Within RPBE, a singly coordinated O bonded to one Hf near the a-HfO2/monolayer MoS2 interface (1.4 Å into the amorphous HfO2 from interface 1, total charge 0, reaction: O-H + H′2 → O-H′ + HH′) (remark: one path at one site in one model; more than one step, with one saddle converged; not checked against measurements) is found to have a saddle-point energy measured from the neutral passivated site and a gas-phase H2 molecule at infinite separation of 1.98 eV.
Within HSE06+D3(BJ), a two-Hf-backed O dangling-bond trap near the amorphous HfO2/single-layer WSe2 interface (1.2 Å into the amorphous HfO2 from interface 2, total charge 0, reaction: O-H + H′2 → O-H′ + HH′) (remark: one path at one site in one model; an end point may not be fully relaxed; more than one step, with one saddle converged; not checked against measurements) is found to have a saddle-point energy measured from the neutral passivated site and a gas-phase H2 molecule at infinite separation of 1.17 eV.